{"compound": "Be5Hf", "space_group": "P6/mmm", "method": "DFT-PBE", "lattice constant a [angstrom]": 4.525, "unit cell dimension c [angstrom]": 3.438, "density ρ [g/cm3]": 6.090, "average nearest-neighbor distance [angstrom]": 2.234, "average bond length from Hf to its 18 closest atoms [angstrom]": 2.765, "experiment": "a = 4.534, c = 3.471 Å (CaZn5 type, X-ray diffraction), density 6.006 g/cm³ (X-ray density)"}
{"compound": "hexagonal AlNbTiC", "space_group": "P-6m2, No. 187", "system": "point defect Sn_Al (next to 6 Al and 6 Ti), 12.5% Sn doping", "method": "DFT-PBEsol", "lattice constant a [angstrom]": 3.059, "unit cell dimension c [angstrom]": 13.83, "avg. dopant–NN distance (12 neighbors) [angstrom]": 2.973, "relative change in mean atomic volume [%]": 0.811}
{"compound": "ZrTi3O8", "space_group": "Cmmm", "method": "DFT-PBE", "lattice constant a [angstrom]": 6.625, "unit-cell edge length b [angstrom]": 6.684, "unit cell dimension c [angstrom]": 6.094, "density ρ [g/cm3]": 4.465, "average nearest-neighbor distance [angstrom]": 1.975, "shortest nearest-neighbor distance [angstrom]": 1.948}
{"compound": "rhombohedral ordered Ge0.125Si0.875", "space_group": "R3m, No. 160", "system": "point defect Al_Ge, sublattice concentration 1/4", "method": "DFT-PBEsol", "lattice constant a [angstrom]": 3.861, "unit cell dimension c [angstrom]": 38.03, "avg. dopant–NN distance (4 neighbors) [angstrom]": 2.418, "relative change in mean atomic volume [%]": 0.497}